Simulation summary

Crystal  System  Method  Remark  Result
a-In–Ga–Zn–O with cation ratio In:Ga:Zn = 2:1:1  In atom (bonded to 5 O; 2.66 Å from the defect) at an O vacancy (charge +2; the missing O was bonded to 4 In; nearest metals In at 2.1 Å, In at 2.5 Å, In at 2.6 Å, In at 2.7 Å and Zn at 3.6 Å)  r²SCAN  such values missed their lab check, which had only other elements; a learned potential made the glass  quadrupole coupling C_Q of ¹¹⁵In 333 MHz; field-gradient asymmetry η 0.87
non-crystalline InGaZnO4 formed by cooling at 270 kelvin per picosecond  In atom (bonded to 6 O; 3.83 Å from the defect) at an O vacancy holding one H (charge -1; as H on metal; the missing O was bonded to 1 In, 1 Ga and 2 Zn; nearest metals Zn at 1.7 Å, Zn at 1.8 Å, Ga at 1.8 Å, In at 2.6 Å and Zn at 3.3 Å)  r²SCAN  such values missed their lab check, which had only other elements; a learned potential made the glass; it may ionize in a larger cell; metals trap two of the electrons, and in HSE06 such forms are almost never as stable as charge +1  quadrupole coupling C_Q of ¹¹⁵In -187 MHz; field-gradient asymmetry η 0.77
non-crystalline In-Zn oxide of metal composition In:Zn = 1:3  In atom (bonded to 6 O; 2.66 Å from the defect) at interstitial H (charge +1; as a hydroxyl; nearest metals Zn at 2.4 Å, Zn at 2.4 Å, Zn at 2.4 Å, In at 2.5 Å and In at 2.7 Å)  r²SCAN  such values missed their lab check, which had only other elements; a learned potential made the glass; the sign means little, as η is near 1  quadrupole coupling C_Q of ¹¹⁵In 140 MHz; field-gradient asymmetry η 0.90
a-In–Ga–Zn–O with cation ratio In:Ga:Zn = 4:1:1  In atom (bonded to 6 O; 3.84 Å from the defect) at an O vacancy holding one H (charge +1; as H on metal; the missing O was bonded to 2 In, 1 Ga and 1 Zn; nearest metals Ga at 2.0 Å, Zn at 2.2 Å, In at 2.4 Å, In at 2.6 Å and In at 2.8 Å)  r²SCAN  such values missed their lab check, which had only other elements; a learned potential made the glass  quadrupole coupling C_Q of ¹¹⁵In 338 MHz; field-gradient asymmetry η 0.88
In2O3 with an amorphous structure  In atom (bonded to 6 O; 3.66 Å from the defect) at an O vacancy (charge 0; the missing O was bonded to 3 In; nearest metals In at 1.9 Å, In at 2.4 Å, In at 3.1 Å, In at 3.7 Å and In at 3.8 Å)  r²SCAN  such values missed their lab check, which had only other elements; a learned potential made the glass; the structure isn't a minimum in HSE06; it may ionize in a larger cell; includes a lasting rearrangement of the glass  quadrupole coupling C_Q of ¹¹⁵In -153 MHz; field-gradient asymmetry η 0.72
non-crystalline In-Ga oxide of metal composition In:Ga = 3:1  In atom (bonded to 6 O; 2.56 Å from the defect) at interstitial H (charge +1; as a hydroxyl; nearest metals In at 2.6 Å, In at 2.7 Å, In at 2.8 Å, Ga at 2.9 Å and In at 3.5 Å)  HSE06 on r2SCAN geometries  such values missed their lab check, which had only other elements; a learned potential made the glass  quadrupole coupling C_Q of ¹¹⁵In 178 MHz
a-In–Ga–Zn–O with cation ratio In:Ga:Zn = 4:2:3  In atom (bonded to 4 O at 2.03 to 2.11 Å), defect-free, quenched sample 1  r²SCAN  such values missed their lab check, which had only other elements; a learned potential made the glass  quadrupole coupling C_Q of ¹¹⁵In 367 MHz; field-gradient asymmetry η 0.78